crystal; symmetry; system; theory; remark; result; observed
theta-Al₂Cu; -; -; WC; doubtful: it includes the strain energy of another functional's geometry; E_f -0.18 eV atom⁻¹; formation enthalpy = -40.2 kJ/mol (θ)
ScAu₆Zn; No. 123; -; DFT (r2SCAN); -; E_f -0.33 eV atom⁻¹; -
K₂Sb₂SSe₃; No. 1; pressurized to 6 GPa; DFT-PBEsol; -; harmonic average of the effective mass of holes over crystal directions 0.438 m₀; -
CaCO3; R32; -; vdW-DF-cx; -; computed minimum direct band gap 5.259 eV; -
Hg7Cu; Cmmm; -; r2SCAN-L; -; density of states within about 0.2 eV of the Fermi energy 0.322 states/eV per atom; -
Ti₂CrN₃; No. 139; ε_biax = -0.75% in the (001) plane; hybrid DFT (HSE06); -; computed energy gap 0.00 eV; -
vanadium monoselenide; No. 194; under biaxial strain of +2.4% in the (101̄0) plane, other dimensions fixed; hybrid DFT (HSE06); not the ground state; largest atomic spin magnetic moment 2.754 Bohr magnetons; -
Na₃ClBr₂; No. 164; -; HSE06+BSE; -; "Eb (lowest direct exciton) 0.836 eV; lowest bright exciton energy 4.567 eV; n at 589 nm including e–h interaction 1.851"; -